Relaxed structures from a DFT study of Ca on Ga's site next to Ge on Ga's site in Ga2O3 (C2/m); on the Ga site with 4 O at a mean 1.84 Å and the Ga site with 6 O at a mean 2.00 Å

They can include metastable forms, forms that only their symmetry keeps from distorting, and reference structures, such as a clean host or a free molecule. Many lattices were held, and may come from another functional. Learned potentials proposed many of the starting structures, and made any amorphous part.

A supercell with the defect (1 Ca, 66 Ga, 1 Ge and 102 O atoms, charge +1, net moment 1 μB), relaxed in HSE06:
170
Lattice="-3.3507 -4.5598 -11.2842 -1.3888 -12.1593 5.641 -10.8679 6.0797 -5.6454" pbc="T T T"
Ga -13.524 1.513 -15.268
O -13.038 -4.571 -13.489
O -13.05 -1.515 -13.497
O -13.029 1.537 -13.501
Ga -10.173 -3.046 -12.956
Ga -10.159 0.003 -12.957
O -9.184 -4.566 -12.667
O -9.194 -1.526 -12.648
Ga -13.404 -6.084 -12.34
Ga -13.389 -3.037 -12.349
Ga -13.379 0.011 -12.346
O -5.38 -4.561 -11.658
O -11.519 -3.034 -11.664
O -11.499 0.011 -11.656
O -11.502 -6.097 -11.624
O -13.563 -7.599 -10.928
O -7.432 -6.085 -10.949
O -13.562 -4.57 -10.928
O -7.448 -3.06 -10.912
O -13.565 -1.512 -10.933
Ga -11.72 -10.674 -10.271
Ga -11.685 -7.621 -10.28
Ga -11.69 -4.517 -10.286
Ga -5.552 -6.084 -10.222
Ga -5.537 -3.046 -10.24
Ga -11.69 -1.507 -10.242
Ga -11.69 1.512 -10.225
O -9.81 -4.537 -9.958
Ga -8.851 -9.156 -9.874
O -3.639 -6.089 -9.912
O -9.79 -1.523 -9.911
O -9.783 1.506 -9.925
O -9.772 -7.587 -9.817
Ga -8.767 -6.02 -9.667
Ga -8.797 -3.038 -9.619
Ga -8.809 -0.012 -9.593
O -12.029 -12.17 -9.082
O -12.058 -9.139 -9.137
O -12.089 -6.047 -9.069
O -5.851 -4.553 -9.092
O -12.048 -3.033 -9.091
O -5.887 -1.537 -9.069
O -12.034 -0.001 -9.074
O -12.008 3.038 -9.066
O -5.92 -7.61 -9.041
O -8.294 -9.438 -8.072
O -8.23 -5.833 -7.966
O -8.364 -12.215 -7.813
O -8.379 -2.995 -7.841
O -8.336 0.007 -7.832
Ga -11.702 -9.146 -7.355
Ge -11.685 -6.044 -7.361
Ga -5.444 -13.676 -7.291
Ga -5.414 -10.646 -7.292
Ga -5.366 -7.591 -7.274
Ga -5.427 -4.553 -7.315
Ga -11.613 -3.02 -7.318
Ga -5.45 -1.523 -7.295
Ga -11.575 0.002 -7.299
Ga -11.557 3.037 -7.289
O -10.569 -10.586 -7.067
O -10.85 -7.538 -7.131
O -10.679 -4.623 -7.071
O -4.44 -12.167 -7.017
O -4.413 -9.137 -7.024
O -4.41 -6.054 -7.031
O -4.439 -3.029 -7.015
O -10.607 -1.528 -7.005
O -10.582 1.513 -7.005
O -10.578 4.562 -7.036
Ca -8.69 -7.58 -6.751
Ga -8.672 -13.738 -6.674
Ga -8.622 -4.518 -6.683
Ga -2.551 -3.039 -6.681
Ga -8.688 -1.501 -6.671
Ga -8.67 1.525 -6.68
Ga -8.685 -10.783 -6.555
O -12.902 -6.038 -6.074
O -6.775 -13.691 -5.99
O -6.766 -10.668 -6.019
O -12.93 -9.13 -5.984
O -6.737 -4.518 -6.003
O -6.781 -1.514 -5.998
O -6.778 1.52 -6.004
O -6.617 -7.617 -5.918
O -2.697 -4.555 -5.283
O -8.848 -3.015 -5.29
O -2.674 -1.493 -5.277
O -8.837 0.001 -5.271
O -8.833 3.036 -5.284
O -8.839 -12.222 -5.234
O -8.81 -9.3 -5.24
O -8.809 -5.905 -5.227
Ga -6.914 -12.182 -4.563
Ga -6.916 -9.123 -4.588
Ga -13.047 -7.626 -4.573
Ga -6.924 -6.079 -4.595
Ga -6.925 -3.032 -4.603
Ga -6.942 -0.005 -4.591
Ga -6.943 3.029 -4.599
O -5.013 -15.2 -4.276
O -5.006 -12.172 -4.265
O -11.111 -7.598 -4.338
O -11.18 -4.536 -4.289
O -5.011 -3.024 -4.266
O -11.181 -1.505 -4.252
O -5.029 -0.001 -4.274
O -11.158 1.521 -4.255
O -5.005 -9.136 -4.243
O -5.015 -6.074 -4.243
Ga -4.025 -13.691 -3.972
Ga -4.024 -10.65 -3.97
Ga -10.163 -9.146 -3.984
Ga -4.037 -7.602 -3.989
Ga -10.166 -6.045 -3.986
Ga -4.038 -4.553 -3.992
Ga -10.18 -3.025 -3.986
Ga -4.028 -1.509 -3.99
Ga -10.169 0.001 -3.972
Ga -10.16 3.039 -3.983
O -7.24 -10.658 -3.432
O -7.309 -7.601 -3.432
O -7.245 -4.539 -3.445
O -7.279 -1.526 -3.432
O -7.285 1.514 -3.44
O -3.555 -13.676 -2.198
O -3.575 -10.646 -2.192
O -9.728 -9.126 -2.209
O -3.572 -7.608 -2.207
O -9.724 -6.074 -2.212
O -3.557 -4.555 -2.225
O -9.708 -3.04 -2.214
O -3.558 -1.52 -2.222
O -3.574 1.496 -2.208
Ga -6.828 -10.635 -1.655
Ga -6.826 -7.594 -1.665
Ga -6.816 -4.556 -1.688
Ga -6.819 -1.527 -1.663
O -5.849 -12.163 -1.367
O -5.84 -9.115 -1.363
O -5.829 -6.074 -1.372
O -11.971 -4.556 -1.391
O -5.832 -3.043 -1.325
Ga -10.061 -7.603 -1.068
Ga -3.908 -6.084 -1.085
Ga -10.063 -4.56 -1.064
Ga -3.899 -3.034 -1.086
Ga -3.917 -0.016 -1.052
Ga -3.968 -12.159 -1.043
Ga -3.939 -9.116 -1.042
O -2.053 -9.11 -0.351
O -8.178 -7.607 -0.379
O -8.15 -4.555 -0.38
O -2.041 -6.075 -0.349
O -2.027 -3.04 -0.345
O -10.234 -6.087 0.341
O -4.071 -4.552 0.303
O -4.088 -10.646 0.373
O -4.102 -7.587 0.378
Ga -2.216 -10.596 1.075
Ga -2.222 -7.579 1.056
Ga -2.19 -4.545 1.057
O -6.463 -6.122 1.323
O -6.422 -9.124 1.377
Ga -5.438 -10.642 1.664
Ga -5.432 -7.611 1.689
O -2.501 -12.161 2.175
O -2.571 -9.093 2.223
O -2.584 -6.047 2.228
Ga -2.086 -12.158 3.97
